DFT results

formula & space group & system & functional & result \\
\hline
Ti$_3$Co$_2$Ni$_2$Si$_5$ & #25 & (001) biaxial strain, ε = +1% & DFT-PBE & distance from titanium to the furthest atom in its first coordination sphere 3.009 angstrom; (001) out-of-plane strain -0.938 % \\
In$_3$PAsSb & #156 & - & DFT (LDA) & bulk modulus B$_0$ 57 GPa \\